First-principles data

CaGa$_3$Zn$_2$ (P6/mmm, No. 191)
functional: DFT (r2SCAN)
worst-axis ρ$_{0λ}$: 10.4 ×10⁻¹⁶ Ω m²

Br$_8$In$_2$KNa (I$\bar{4}$m2, No. 119)
functional: r2SCAN+rVV10
energy above the ground-state hull: 77 meV per atom
atomization energy per atom: 2.83 eV per atom
calculated density: 3.46 g cm⁻³

Ba$_2$GaIr$_2$Sn$_3$ (Cm, No. 8)
functional: DFT (r2SCAN)
worst-axis ρ$_{0λ}$: 38.4 ×10⁻¹⁶ Ω m²

GaZn$_2$Zr$_2$ (Cmmm, No. 65)
functional: DFT (r2SCAN)
interband ε$_2$ at 0.5 eV: 47
interband ε$_2$ at 0.75 eV: 44
interband ε$_2$ at 1 eV: 35
interband ε$_2$ at 1.25 eV: 27
interband ε$_2$ at 1.5 eV: 21
interband ε$_2$ at 2 eV: 19

O$_{12}$Ti$_3$Y$_4$ (P$\bar{1}$, No. 2)
functional: r2SCAN + SOC
spin-orbit-induced spin splitting in the valence band: 0.00 meV
valence-band spin-splitting constant: 0.00 eV Å
spin splitting of the conduction band: 0.00 meV
conduction-band spin-splitting coefficient α: 0.00 eV Å

B$_2$GaRh$_5$Zn$_2$ (P4/mbm, No. 127)
functional: DFT (r2SCAN)
main component V$_{zz}$ of the EFG tensor at Zn: -1.59 ×10²¹ V/m²
EFG asymmetry parameter η at the Zn site: 0.62
magnitude of the Zn quadrupole coupling constant: 4.68 MHz
maximum zinc nuclear quadrupole resonance (NQR) frequency: 1.32 MHz
main component V$_{zz}$ of the EFG tensor at Ga: 2.70 ×10²¹ V/m²
EFG asymmetry parameter η at the Ga site: 0.00

PPbSe$_4$Tl (Pna2$_1$, No. 33)
functional: r2SCAN+rVV10
electron effective mass along b: 0.36 m_e
m$_e$* along a: 0.41 m_e
electron mass parallel to the c-axis: 0.46 m_e

Ag$_2$Ba$_4$Pt (C2/m, No. 12)
functional: DFT (r2SCAN)
partial DOS of Ba 5d states at E$_F$ per eV and Ba atom: 0.64
partial DOS of Pt 5d states at E$_F$ per eV and Pt atom: 0.051
partial DOS of Ag 4d states at E$_F$ per eV and Ag atom: 0.022

Fe$_2$(NH$_3$)$_{10}$OCl$_4$·8NH$_3$ (P$\bar{1}$, No. 2)
functional: r2SCAN+U+rVV10
V/N: 8.9 Å3/atom

Sr3Pd3Zn8 (Immm)
functional: DFT (r2SCAN)
R at λ = 450 nm: 57 %
R at λ = 550 nm: 64 %
R at λ = 633 nm: 65 %
R at λ = 650 nm: 66 %

Ge-fresnoite (Ba$_2$Ge$_2$O$_8$Ti) (P4bm, No. 100)
functional: DFT (r2SCAN)
electron eff. mass (ab plane): 3.0 m_e
electron mass parallel to the c-axis: 11 m_e

CsLiMnI4 (P21/m)
functional: r2SCAN+U+rVV10
V/N: 39.6 Å3/atom